Computed values

[r2SCAN with HSE06's shift] amorphous Ga17Sb15Te62Se6 (remark: a learned potential made the glass; this method failed a lab check: Tauc gap, between like materials): theoretical Tauc optical gap = 0.781 eV
[r2SCAN with HSE06's shift] amorphous Lu₂O₃-doped HfO₂ (19 mol% Lu₂O₃) (remark: a learned potential made the glass): theoretical Tauc optical gap = 5.47 eV, refractive index at 633 nm = 2.054
[r2SCAN with HSE06's shift] a-Se₈₂Si₁₃Ge₅ (remark: a learned potential made the glass; this method failed a lab check: Tauc gap, between like materials): theoretical Tauc optical gap = 1.79 eV
[r2SCAN with HSE06's shift] a-Hf₀.₅₈Al₀.₄₂O₁.₀₇N₀.₄₈ (remark: a learned potential made the glass): theoretical Tauc optical gap = 3.93 eV, refractive index at 633 nm = 2.135
[r2SCAN with HSE06's shift] a-Al₂O₃-Ta₂O₅ (31 mol% Ta₂O₅, balance Al₂O₃) (remark: a learned potential made the glass): theoretical Tauc optical gap = 4.96 eV, refractive index at 633 nm = 1.861
[r2SCAN with HSE06's shift] a-Al₀.₃₇Zr₀.₃₅La₀.₂₈O₀.₆₉N₀.₆₆ (remark: a learned potential made the glass): theoretical Tauc optical gap = 3.32 eV, refractive index at 633 nm = 2.309
[r2SCAN with HSE06's shift] a-In₂O₃-SnO₂-Al₂O₃-HfO₂ (27 mol% In₂O₃, 24.1 mol% HfO₂ and 14.9 mol% Al₂O₃, balance SnO₂) (remark: a learned potential made the glass): theoretical Tauc optical gap = 3.04 eV, refractive index at 633 nm = 2.000
[r2SCAN with HSE06's shift] a-La₂O₃-TiO₂-Nb₂O₅ (25.9 mol% La₂O₃ and 22.2 mol% Nb₂O₅, balance TiO₂) (remark: a learned potential made the glass): theoretical Tauc optical gap = 4.38 eV, refractive index at 633 nm = 2.197
[r2SCAN with HSE06's shift] a-As₄₂Te₃₇Ge₂₁ (remark: a learned potential made the glass; this method failed a lab check: Tauc gap, between like materials): theoretical Tauc optical gap = 0.730 eV
[r2SCAN with HSE06's shift] a-Al₂O₃-HfO₂ (46 mol% Al₂O₃, balance HfO₂) (remark: a learned potential made the glass): theoretical Tauc optical gap = 5.88 eV, refractive index at 633 nm = 1.843
[r2SCAN with HSE06's shift] a-Ge₃₄Se₃₀Te₂₆As₁₀ (remark: a learned potential made the glass; this method failed a lab check: Tauc gap, between like materials): theoretical Tauc optical gap = 0.904 eV
[r2SCAN with HSE06's shift] amorphous P₂O₅-doped Al₂O₃ (23 mol% P₂O₅) (remark: a learned potential made the glass): theoretical Tauc optical gap = 6.26 eV, refractive index at 633 nm = 1.616
[r2SCAN with HSE06's shift] amorphous MgO/La₂O₃-doped HfO₂ (10.4 mol% MgO and 4.2 mol% La₂O₃) (remark: a learned potential made the glass): theoretical Tauc optical gap = 5.60 eV, refractive index at 633 nm = 2.073
[r2SCAN with HSE06's shift] a-Se₃₉Ge₃₇Si₂₄ (remark: a learned potential made the glass; this method failed a lab check: Tauc gap, between like materials): theoretical Tauc optical gap = 0.839 eV
[r2SCAN with HSE06's shift] amorphous Ta₂O₅-doped HfO₂ (6.4 mol% Ta₂O₅) (remark: a learned potential made the glass): theoretical Tauc optical gap = 5.01 eV, refractive index at 633 nm = 2.108
[r2SCAN with HSE06's shift] a-Al₂O₃-TiO₂-Sc₂O₃ (43.4 mol% Al₂O₃ and 11.6 mol% Sc₂O₃, balance TiO₂) (remark: a learned potential made the glass): theoretical Tauc optical gap = 4.33 eV, refractive index at 633 nm = 1.965
[r2SCAN with HSE06's shift] a-Se₄₁Ge₃₁Ga₂₈ (remark: a learned potential made the glass; this method failed a lab check: Tauc gap, between like materials): theoretical Tauc optical gap = 0.891 eV
[r2SCAN with HSE06's shift] amorphous Ga30As25S31Se14 (remark: a learned potential made the glass; this method failed a lab check: Tauc gap, between like materials): theoretical Tauc optical gap = 1.57 eV
[r2SCAN with HSE06's shift] a-Ge₃₄Se₃₃Te₃₃ (remark: a learned potential made the glass; this method failed a lab check: Tauc gap, between like materials): theoretical Tauc optical gap = 0.851 eV
[r2SCAN with HSE06's shift] a-La₂O₃-ZrO₂-SrO (25.8 mol% La₂O₃ and 25.2 mol% SrO, balance ZrO₂) (remark: a learned potential made the glass): theoretical Tauc optical gap = 5.18 eV, refractive index at 633 nm = 2.047
[r2SCAN with HSE06's shift] amorphous Al39Hf27Ti26Ge8 oxide (remark: a learned potential made the glass): theoretical Tauc optical gap = 4.37 eV, refractive index at 633 nm = 1.997
[r2SCAN with HSE06's shift] a-S₄₃Ge₃₈Sb₁₉ (remark: a learned potential made the glass; this method failed a lab check: Tauc gap, between like materials): theoretical Tauc optical gap = 0.575 eV
[r2SCAN with HSE06's shift] amorphous Si86Zr14 oxynitride with 7% N (remark: a learned potential made the glass): theoretical Tauc optical gap = 5.55 eV, refractive index at 633 nm = 1.591
[r2SCAN with HSE06's shift] a-SiO₂-B₂O₃-P₂O₅ (20.5 mol% B₂O₃ and 16.4 mol% P₂O₅, balance SiO₂) (remark: a learned potential made the glass): theoretical Tauc optical gap = 7.77 eV, refractive index at 633 nm = 1.483
[r2SCAN with HSE06's shift] a-Ca₀.₃₆Al₀.₃₄Si₀.₃O₀.₈₈N₀.₃₉ (remark: a learned potential made the glass): theoretical Tauc optical gap = 5.13 eV, refractive index at 633 nm = 1.794
[r2SCAN with HSE06's shift] amorphous Zr65W35 oxide (remark: a learned potential made the glass): theoretical Tauc optical gap = 4.42 eV, refractive index at 633 nm = 2.074
[r2SCAN with HSE06's shift] a-In₂O₃-SiO₂-GeO₂ (34.2 mol% In₂O₃ and 29.5 mol% GeO₂, balance SiO₂) (remark: a learned potential made the glass): theoretical Tauc optical gap = 3.20 eV, refractive index at 633 nm = 1.853
[r2SCAN with HSE06's shift] amorphous Ti42Ta28Hf20Si10 oxide (remark: a learned potential made the glass): theoretical Tauc optical gap = 4.32 eV, refractive index at 633 nm = 2.148
[r2SCAN with HSE06's shift] a-Se₈₂Si₁₈ (remark: a learned potential made the glass; this method failed a lab check: Tauc gap, between like materials): theoretical Tauc optical gap = 1.68 eV
[r2SCAN with HSE06's shift] a-HfO₂-SiO₂-ZrO₂-Al₂O₃ (16.1 mol% SiO₂, 16.1 mol% ZrO₂ and 7.5 mol% Al₂O₃, balance HfO₂) (remark: a learned potential made the glass): theoretical Tauc optical gap = 5.37 eV, refractive index at 633 nm = 1.987
[r2SCAN with HSE06's shift] a-Al₂O₃-MgO-GeO₂-SiO₂ (24.5 mol% MgO, 20.1 mol% GeO₂ and 11.5 mol% SiO₂, balance Al₂O₃) (remark: a learned potential made the glass): theoretical Tauc optical gap = 5.11 eV, refractive index at 633 nm = 1.673
[r2SCAN with HSE06's shift] a-Sb₃₆Te₂₈Ge₁₉S₁₇ (remark: a learned potential made the glass; this method failed a lab check: Tauc gap, between like materials): theoretical Tauc optical gap = 0.525 eV